Calculated properties

HSE06 gives Cd4 S5 Se3 Zn4 (R3m) a computed band gap of 1.71 eV.